Computed values

Compound & Symmetry & Functional & Result \\
\hline
tetragonal dysprosium copper antimonide (DyCuSb$_{2}$) & P4/nmm & DFT (r2SCAN) & density 8.60 g/cm^3; energy relative to competing phases 0 meV per atom; Fermi-level density of states 0.30 per eV per atom \\
PbMg2F6 & P4/mmm & hybrid DFT (HSE06) & formation energy from the elements -3.21 eV atom⁻¹ \\
triclinic potassium rhodium oxide (K$_{3}$RhO$_{3}$) & P$\bar{1}$ & a learned potential, which relaxed it where DFT didn't & relaxed volume (MLIP only) 17.73 Å³ per atom; ΔE$_{f}$ (MLIP-only relaxation) -1.245 eV atom⁻¹; ML-potential energy above competing phases at the potential's own optimised structure 7 meV per atom \\
tetragonal MoN$_{2}$Cl$_{4}$ & I4/m & r2SCAN+U+rVV10 & magnetization M 0.00 μB per atom \\